DFT results

| crystal | case | functional | remark | result |
|---|---|---|---|---|
| BCl₃ adsorbed on hydroxylated m-HfO₂(-111), 2.3 terminal + 2.3 bridging OH nm⁻² | adsorbed without dissociation, 0.76/nm² | RPA@PBEsol//r²SCAN+rVV10 | not checked against measurements; a bond of the surface opens | adsorption energy E_ads (negative = exothermic) -2.16 eV |
| β-phase Si₃N₄(0001) with 6.0 OH and 6.0 NH per square nanometre and H₂S adsorbed on it | adsorbed without dissociation, 0.67/nm² | RPA@PBEsol//r²SCAN+rVV10 | not checked against measurements; the surface is metastable, as it has a lower form | adsorption energy E_ads (negative = exothermic) -0.23 eV |
| ClF₃ adsorbate on Si–CH₃-functionalized α-cristobalite SiO₂(101) (Si–CH₃: 4.9 nm⁻²) | adsorbed without dissociation, 0.61/nm² | ωB97M-V//r²SCAN+rVV10 | not checked against measurements; at best metastable, as a reacted form is lower in r2SCAN+rVV10 | adsorption energy E_ads (negative = exothermic) -0.36 eV |
| acetone adsorbed on amorphous Al2O3 with 7.2 OH per nm² | adsorbed without dissociation, 0.90/nm² | ωB97M-V//r²SCAN+rVV10 | not checked against measurements; one small patch, and a learned potential made the glass; the surface is metastable, as it has a lower form | adsorption energy E_ads (negative = exothermic) -1.15 eV |
| Si(OEt)4 adsorbed on Si(100)-(2×1), with one OH and one H on each dimer, and every OH on the same side of the row | adsorbed without dissociation, 0.85/nm² | rev-vdW-DF2//r²SCAN+rVV10 | not checked against measurements | adsorption energy E_ads (negative = exothermic) -0.92 eV |
| hexafluoroacetylacetone (enol) adsorbed on AlN(0001), with NH2 on three in four of the top Al atoms and NH3 on the rest | adsorbed without dissociation, 1.00/nm² | ωB97M-V//r²SCAN+rVV10 | not checked against measurements; the slab has an unscreened polarization field; at best metastable, as a reacted form is lower in r2SCAN+rVV10 | adsorption energy E_ads (negative = exothermic) -0.74 eV |
| cyclo[CH(CH(CH3)2)CH2CH2CH(CH3)CH2CH2] adsorbed on Ru(0001) | - | optB88-vdW//rev-vdW-DF2 | the same calculation in rev-vdW-DF2 missed its lab check | E_ads (negative if bound) -1.23 eV; formation energy ΔEf with respect to gaseous CH₄ and H₂ 5.01 eV |
| diethylzinc on clean Cu(100) | adsorbed without dissociation, 0.99/nm² | vdW-DF2 | the same calculation in r2SCAN+rVV10 missed its lab check | adsorption energy E_ads (negative = exothermic) -0.46 eV |
| N₂ on Mo(110) with 7.1 preadsorbed NH per nm² | supercell area of 1.12 nm² | RPBE//rev-vdW-DF2 | the same calculation in rev-vdW-DF2 missed its lab check on clean surfaces; the layer has a lower arrangement that the search missed; the search may have missed a lower arrangement of the layer | E_ads (negative if bound) -0.17 eV; change in E_ads with respect to the pristine surface (positive = less strongly bound) 0.60 eV |
| SiF2 adsorbed on bare TiN(100) | coverage 0.86 per nm², intact | rev-vdW-DF2 | the same calculation in r2SCAN+rVV10 missed its lab check | adsorption energy E_ads (negative = exothermic) -1.75 eV |